First-principles data

HSE06 predicts that LiNbO3-type zinc metatitanate (R3c) has a calculated least direct gap of 4.70 eV, a density of 5.23 g/cm³ and an energy above competing phases of 53 meV/atom. As measured, ZnTiO3 (R-3) has a band gap of 3.1 eV and a density of 5.12 g/cm³ (298 K).
r2SCAN gives tetragonal TiZnGa2 intermetallic (P4/mmm) a net magnetic moment of 0.00 μB/atom.
r2SCAN gives the (211) surface of CuMn2S4 (Fd-3m) a surface energy of 0.68 J/m2.
r2SCAN+rVV10 predicts that orthorhombic ruthenium antimonide (RuSb) (Pnma) has a shear modulus of 61 GPa and a Young's modulus of 162 GPa.